When MgBeSe2 (I-42d) is calculated with r²SCAN, the heat of formation is -1.16 eV per atom.

We ran rev-vdW-DF2 on barium disulfide (C2/c, monoclinic) and found that its heat of formation is -1.55 eV per atom.

We ran r2SCAN+U on Na5Cr3F14 (P21/c) and found that its heat of formation is -3.07 eV per atom.

We ran r²SCAN on magnesium scandium sulfide thiospinel and found that its heat of formation is -2.06 eV per atom.

When Y2Ru3Ga9 (Cmcm, orthorhombic) is calculated with r²SCAN, the heat of formation is -0.58 eV per atom.

When BT2 (Pnma, orthorhombic) is calculated with r²SCAN, the heat of formation is -3.39 eV per atom.

When MgCdSeS (P3m1, trigonal) is calculated with r²SCAN, the heat of formation is -1.17 eV per atom.

When ErAlO3 (Pnma) is calculated with r²SCAN, the heat of formation is -3.69 eV per atom.

We ran r²SCAN on Ca3Cu2O5 (Immm, orthorhombic) and found that its heat of formation is -2.25 eV per atom.

We ran r²SCAN on Zr3Al (I4/mmm, tetragonal) and found that its heat of formation is -0.28 eV per atom.

When BaPd3Sn2 (P6mm) is calculated with r²SCAN, the heat of formation is -0.66 eV per atom.

We ran r2SCAN+rVV10 on Y2Ir2Sn (Immm, orthorhombic) and found that its heat of formation is -0.88 eV per atom.

We ran r2SCAN+rVV10 on SiAs4Se8 (C2, monoclinic) and found that its heat of formation is -0.14 eV per atom.

When SmIrSb (Pnma, orthorhombic) is calculated with r²SCAN, the heat of formation is -1.01 eV per atom.

When NbW3Mo2 (Imma) is calculated with r²SCAN, the heat of formation is -0.06 eV per atom.

We ran r²SCAN on SrCa(CO3)2 (Pmc21) and found that its heat of formation is -2.45 eV per atom.

We ran r²SCAN on Sr2Pd2Ge (Fdd2, orthorhombic) and found that its heat of formation is -0.76 eV per atom.

When MgHgO2 (R-3m, rhombohedral) is calculated with HSE, the heat of formation is -1.52 eV per atom.

We ran r2SCANh on rock salt baria (Fm-3m, cubic) and found that its heat of formation is -2.76 eV per atom. Experiment gives BaO (Fm-3m) a formation enthalpy of -133.4 kcal/mol (rock-salt, 298 K).

We ran r²SCAN on ZnBe3O4 (I-42m, tetragonal) and found that its heat of formation is -2.56 eV per atom.

When ScTiO (P4/nmm, tetragonal) is calculated with GGA-PBEsol, the heat of formation is -2.04 eV per atom.

We ran r2SCAN+rVV10 on Ge8Se7S (P-1) and found that its heat of formation is -0.22 eV per atom.

We ran HSE on Ti3GeO8 (P2/m, monoclinic) and found that its heat of formation is -2.80 eV per atom.

When Rb2InGe4As7 (Cm) (no spin) is calculated with r2SCAN+rVV10, the heat of formation is -0.29 eV per atom.